First-principles data

With r²SCAN+D3(BJ)-ATM, we obtain for monoclinic C2N2O6Se2 (C2/c) a directionally averaged hole effective mass (harmonic mean) of 3.556 m₀.
With r²SCAN, we obtain for orthorhombic Rb2PdBrCl2I (Amm2) (remark: doubtful) a directionally averaged hole effective mass (harmonic mean) of 1.977 m₀.
With GGA-PBEsol, we obtain for monoclinic Fr3CuAg2Bi2 (C2/m) a formation enthalpy of -0.13 eV/atom.
Calculations on Rb2PdH6 (Fm-3m) (+0.5% biaxial strain in the (001) plane) with vdW-DF-C09 (remark: doubtful) yield a conduction-band effective mass of 0.86 m₀.
Calculations on beta-tin silicon (I4_1/amd) with GGA-PBEsol (remark: doubtful) yield an imaginary refractive index (589 nm) of 5.716.
Calculations on rhombohedral CdGa4P4Se (R3m) with PET-OMAD-S (machine-learned potential) yield a V/N of 21.4 Å3/atom.
Calculations on L21 MnCo2Si (ε_biax = +1.2% in the (001) plane) with PBEsol+SOC yield a DOS within ~0.2 eV of EF of 0.303 states/eV per atom, a largest on-site spin moment of 2.945 μB and a max. abs. orbital moment on a single atom of 0.027 μB. Experiment gives unstrained MnCo2Si (L21, Fm-3m) an ordered moment of 3.6 μB (for Mn).
Calculations on monoclinic ordered Hf0.5Zr0.5O2 (P2_1/c) with r²SCAN yield a formation enthalpy of -3.82 eV/atom.
With TM, we obtain for trigonal Sn2VMo2Te10 (P-3m1) (remark: doubtful: it includes the strain energy of another functional's geometry) a formation enthalpy of -0.09 eV/atom.
With GAM, we obtain for L10 VIr (P4/mmm) an elastic modulus C13 of 195.1 GPa, an elastic modulus C33 of 388.1 GPa, an elastic modulus C44 of 193.5 GPa, a ν (Hill average) of 0.267, a longitudinal sound speed in the polycrystalline material of 5.531 km/s and a transverse wave speed cT in a polycrystalline solid of 3.119 km/s.
Calculations on orthorhombic Ti3TaC3 (Cmcm) (ε_biax = +1.6% in the (010) plane) with HSEsol+SOC yield a calculated energy band gap of 0.00 eV.
With LDA, we obtain for cubic MgZrPd2 (Fm-3m) a formation enthalpy of -0.71 eV/atom.
With LDA, we obtain for rhombohedral Pb2CdSnTe4 (R3m) (pressurized to 1 GPa) (remark: doubtful: the gap is so narrow that the bands may be crossed or inverted) a calculated lowest direct bandgap of 0.571 eV.
With HSE, we obtain for monoclinic Sr2V3O8 (C2/m) a calculated energy band gap of 2.64 eV.
Calculations on tetragonal Mn8Ga (I4/mmm) with GGA-PBEsol yield a V/N of 10.7 Å3/atom.
Calculations on trigonal AsS (arsenic monosulfide) (P-3m1) with r²SCAN0 yield a calculated energy band gap of 0.98 eV. In experiments on AsS (realgar, P21/c), the optical gap is 2.4 eV (photoconductivity).